DFT results

| Crystal | Method | Remark | Mass density [g cm⁻³] | Young's modulus [GPa] | Average cation CN | Bond length averaged over all bonds [angstrom] | Formation energy per atom (E_form) [eV per atom] |
|---|---|---|---|---|---|---|---|
| amorphous Hf94Nb6 oxide | r²SCAN+rVV10 | a learned potential made the glass | 9.279 | 158.837 | 6.556 | 2.106 | -3.677 |